{"compound": "tetragonal BaPbHf2O6", "space_group": "P4/mmm, no. 123", "system": "under an applied pressure of 10 GPa", "method": "rSCAN", "m_e* [m0]": 0.80}
{"compound": "rhombohedral LuAl2GaO6", "space_group": "R3, no. 146", "method": "r2SCAN meta-GGA", "m_e* [m0]": 0.38}